First-principles data

## tetragonal BaGaGeF in P4/nmm
HSE06 results
remark: doubtful
density of states N(E) averaged over approximately E$_F$ ± 0.2 eV: 0.073 states/eV per atom

## hexagonal LaPdPb in P-6m2
PET-OMAD-S (machine-learned potential) results
formation energy per atom: -0.75 eV per atom